DFT results

Calculations on Hf3Rh2Ta (P4/mmm) with r²SCAN+SOC yield an electronic density of states near the Fermi level (within about 0.2 eV) of 0.616 states/eV per atom.